DFT results

theta-aluminum oxide, pair made of magnesium substituting for aluminum and a hydrogen interstitial defect, S = 1/2 center of charge +1 and roughly C1 symmetry, on the Al site coordinated by 6 O at 1.93 Å on average / DD-PBE0 on HSE06 geometries (remark: HSE06, which gave the structure, may spread the hole too far) / spin population summed over all Al atoms: -0.01 electrons / spin population summed over all H atoms: 0.00 electrons / spin population summed over all Mg atoms: 0.00 electrons / spin population summed over all O atoms: 1.02 electrons
amorphous In-Ga-Zn oxide (In:Ga:Zn = 2:1:3), O atom (bonded to 1 Ga and 2 Zn; to 1 In, 1 Ga and 2 Zn without the defect; 3.04 Å from the defect) at two interstitial H from a split H2 (charge 0; as one H on metal and a hydroxyl; the metals nearest to either H are Zn at 1.7 Å, Zn at 1.8 Å, Zn at 2.2 Å, In at 2.6 Å and In at 2.8 Å) / r2SCAN meta-GGA (remark: such values missed their lab check; a learned potential made the glass) / ¹⁷O QCC (C_Q): 1.96 MHz / quadrupolar asymmetry: 0.70
amorphous In-Ga-Zn-O (In:Ga:Zn = 1:3:2), Zn atom (bonded to 3 O; to 4 O without the defect; 1.78 Å from the defect) at an O vacancy (charge 0; the missing O was bonded to 1 In, 1 Ga and 2 Zn; nearest metals In at 1.5 Å, Zn at 1.8 Å, Ga at 2.0 Å, Zn at 2.5 Å and Ga at 3.6 Å) / r2SCAN meta-GGA (remark: such values missed their lab check; a learned potential made the glass) / ⁶⁷Zn NQCC (C_Q): -13.5 MHz / quadrupolar asymmetry: 0.27
Si dangling-bond defect of the Si_2O≡Si type near the interface of HfSiO4 on Si(001), 0.7 Å into the Si from interface 1, the upper (001) face of Si against HfSiO4, total charge 0, reaction: Si-H + HF → Si-F + H2 / HSE06 hybrid DFT (remark: one path at one site in one model; not checked against measurements) / forward activation energy: 0.62 eV / back-reaction barrier, Eb,rev: 1.60 eV / reaction energy: -0.99 eV
α-quartz SiO2 (P3221), C on Si's site next to interstitial Na, charge 0, spin 1/2, about C1 symmetry, nucleus: O with 1 C at 1.38 Å, 1 Si at 1.65 Å and 1 Na at 2.28 Å, 1.38 Å from the atom with the most spin / HSE06 hybrid DFT / Np↑ − Np↓ in the atom's PAW sphere: 0.055 electrons
gas-phase metathesis of IrCl3 with SiH3N(CH3)2 to form Ir(N(CH3)2)Cl2 and SiH3Cl / r2SCAN-D4//ωB97X-D3(BJ) (remark: not checked against measurements; strong spin-orbit coupling is left out) / enthalpic barrier at 298 K from infinitely separated reactants along the singlet reaction path: -43.6 kJ mol⁻¹
atomic H adsorbed on Al-terminated RuAl(100) precovered with 2.5 (EtCp) per nm², 1.61 nm² of surface per periodic cell / r2SCAN+rVV10//rev-vdW-DF2 (remark: the same calculation in rev-vdW-DF2 missed its lab check on clean surfaces; the layer rearranges into a higher form than its reference, and a lower one may exist; the search may have missed a lower arrangement of the layer) / reaction energy of formation from gaseous H2: 0.35 eV
cubic Al (aluminum) (Fm-3m, no. 225), kink on the close-packed B-type step (triangular microfacet) on the (111) surface, non-reconstructed (17 19 9) vicinal slab, 12.8 Å kink separation, 8.2 Å terrace width, mean for 11-coordinate aluminum atoms counting bonds up to 3.41 Å / DFT (PBEsol) / outward displacement from the bulk position normal to the vicinal surface: 0.08 Å / average change from bulk in the lengths of bonds to neighboring atoms: 0.2 %
CH3CH(CH3)OH* decomposition to CH3CH(CH2)OH* + H* over Ir(111) in the presence of coadsorbed ethylcyclopentadienyl (EtCp) at 1.9 nm⁻², 1.61 nm² of surface per periodic cell / r2SCAN+rVV10//rev-vdW-DF2 (remark: the same calculation in rev-vdW-DF2 missed its lab check on clean surfaces' barriers; any barrier to entering the layer is left out) / transition-state energy referenced to the vapour-phase reactant: -0.08 eV
amorphous In-Ga-Zn oxide (In:Ga:Zn = 2:3:1), O atom (neighbours Ga at 1.89 Å (which has 4 O), In at 2.08 Å (6 O), In at 2.12 Å (6 O); 3.74 Å from the defect) at interstitial H (charge -1; as H on metal; nearest metals Ga at 1.9 Å, Ga at 2.0 Å, In at 2.0 Å, Zn at 2.6 Å and In at 3.3 Å) / HSE06 ΔSCF on r2SCAN geometries (remark: not checked against measurements; a learned potential made the glass; usually not the lowest form at this charge; without the cell's charged background, about 0.2 eV higher per unit of positive charge) / ΔEB(O 1s) with respect to the pristine-film O average: -0.04 eV
cubic diamond (carbon), boron-vacancy complex, net magnetization 0 μB (q = +1), 1 μB (q = 0) / HSE06 hybrid DFT (remark: such values missed their lab check) / emission bandwidth at 0 K for electron capture by a center of charge +1: 0.23 eV / luminescence band width at 0 K for capture of a hole by the defect with charge 0: 0.24 eV
Ni(EtCp)2 adsorbed on Ni/Si-terminated NiSi(111) precovered with 2.6 N(CH3)2 per nm², 1.54 nm² of surface per periodic cell / rev-vdW-DF2 / shortest C–Si bond length between adsorbate and surface: 1.96 Å / longest C–C bond in the adsorbed species: 1.55 Å / max. Ni-C bond length (adsorbate): 2.17 Å
added Co atom in a-Ta2O5, charge state +2, EF at midgap, averaged over the lowest-energy site of each cell / DD-PBE0 on r2SCAN geometries (remark: not checked against measurements; a learned potential made the glass) / incorporation energy relative to an isolated Co atom: -5.41 eV
a 3-atom Mn cluster on bare TiC(100), lowest form found, unreacted with the surface / DFT (PBEsol) (remark: the same calculation in r2SCAN+rVV10 missed its lab check) / cluster binding energy per atom vs. separated adatoms on the surface (positive = bound): 0.72 eV / E_(N−1) + E1 − EN (adsorbed clusters and isolated adatom): 1.24 eV / E_bind per atom, free-atom reference (positive = stable): 3.19 eV
non-crystalline Ga2O3, reaction Ga-O + NH3 → Ga-NH2 + H-O of one molecule with one Ga-O bond, single typical site: bond length 1.84 Å, Ga under attack with 4 O neighbors, departing O with 3 Ga neighbors and angles to the bond of 114° and 114° / rev-vdW-DF2 on r2SCAN+rVV10 geometries (remark: barely checked against measurements; a learned potential made the glass; other bonds change too; probably about 0.2 eV too low, to judge by coupled cluster on molecules; the search is unsure in glasses with a metal; the attacked bond doesn't fully break; includes a lasting rearrangement of the glass) / saddle-point energy (isolated molecule + pristine glass taken as zero): 2.58 eV
decomposition of Si2Cl6* into SiCl2SiCl3* and Cl* over Si-terminated C54 TiSi2(111) with C6H6 preadsorbed at 1.7 × 10¹⁴ cm⁻², 1.82 nm² of surface per periodic cell / r2SCAN+rVV10//rev-vdW-DF2 (remark: the same calculation in rev-vdW-DF2 missed its lab check on clean surfaces' barriers; the clean surface's cell may differ in width; it binds differently on the clean surface) / ETS(covered) − ETS(clean), both relative to the gas phase: -0.32 eV
reaction Ru(CH2CHCH2)2(cod)* → Ru(CH2CHCH2)(CH2CHCH)(cod)* + H* on Ru(0001) precovered with 7.5 O per nm², 1.59 nm² cell, cod: 1,5-cyclooctadiene / harmonic transition-state theory on optB88-vdW//rev-vdW-DF2 (remark: the same calculation in rev-vdW-DF2 missed its lab check on clean surfaces' barriers; any barrier to entering the layer is left out; may be too fast, as any rise to the separated fragments isn't counted) / log10 of the unblocked reaction probability per gas-surface encounter at 300 °C (no blocking by the layer): 0.0
bare Cu(111), adsorbed product of the step InMe3 → InMe2* + Me*, coverage 1.14 per nm² / r2SCAN on r2SCAN+rVV10 geometries (remark: the product may have lower forms) / WF after adsorption: 4.38 eV
Mo(110) with no preadsorbed species, band of the C-H stretch of CH bonded to two C and three Mo (mixed with the C-H stretch of CH bonded to two C, Mo and Pt; the higher in wavenumber of 2 such; one mode per cell) at the reacting site after the step Pt(MeCp)Me3 → Pt(MeCp)Me2* + Me*, cell covering 1.1 square nanometres / r2SCAN+rVV10 (remark: other bonds also changed, which the equation doesn't show; the product may have lower forms) / average length of the bonds undergoing the stretching vibration: 1.096 Å / Cartesian spring constant between the bonded atoms along the internuclear axis: 29.5 eV/Å² / proportion of the band due to the named motion: 77 %
an intermediate of the gas-phase oxygen transfer Ir(CH2CHCH2)(CO)3 + N2O → IrO(CH2CHCH2)(CO)3 + N2, singlet, in which the incoming O or N is bound to a CO's carbon / PBE0-D3(BJ)//ωB97X-D3(BJ) (remark: not checked against measurements) / enthalpy minus the summed enthalpies of the isolated reactants, all at 298 K: -196.8 kJ mol⁻¹
amorphous In-Ga-Zn-O (In:Ga:Zn = 4:1:1), O atom (bonded to 2 Ga and 1 Zn; 3.42 Å from the defect) at an O vacancy holding one H (charge +1; as H on metal; the missing O was bonded to 2 In, 1 Ga and 1 Zn; nearest metals Ga at 1.6 Å, Zn at 2.1 Å, In at 2.4 Å, In at 2.5 Å and Ga at 3.2 Å) / r2SCAN meta-GGA (remark: such values missed their lab check; a learned potential made the glass) / ¹⁷O QCC (C_Q): 5.24 MHz / quadrupolar asymmetry: 0.65
gas-phase protolysis Ti(N(CH3)2)2Cl2 + CH3OH → Ti(N(CH3)2)(CH3O)Cl2 + HN(CH3)2 / PW6B95-D3(BJ)//ωB97X-D3(BJ) (remark: the same calculation in ωB97M-V missed its lab check on activation energies) / enthalpic barrier at 298 K from infinitely separated reactants along the singlet reaction path: -2.8 kJ mol⁻¹
rock salt magnesium oxide, mercury substituting for magnesium, charge -1, spin 1/2, about Oh symmetry, nucleus: O with 6 Mg at 2.10 to 2.11 Å, 3.64 Å from the atom with the most spin, mean of 8 alike / HSE06 hybrid DFT / Fermi contact hyperfine coupling a_iso of ¹⁷O: -6.44 MHz / ¹⁷O dipolar hyperfine coupling T (A∥ = a_iso + 2T): -0.29 MHz / oxygen-17 quadrupole coupling constant (QCC): -0.02 MHz / atomic spin population (Voronoi partitioning): 0.002 electrons / site-projected net spin of s character (PAW sphere): 0.001 electrons
the reaction Si3H8* → SiH3SiH2SiH2* + H* on Si-terminated IrSi(011) (axes b < a < c) precovered with 5.1 F per nm², 1.57 nm² cell / harmonic transition-state theory on optB88-vdW//rev-vdW-DF2 (remark: the same calculation in rev-vdW-DF2 missed its lab check on clean surfaces' barriers; any barrier to entering the layer is left out) / log10 of the unblocked reaction probability per gas-surface encounter at 300 °C (no blocking by the layer): 0.0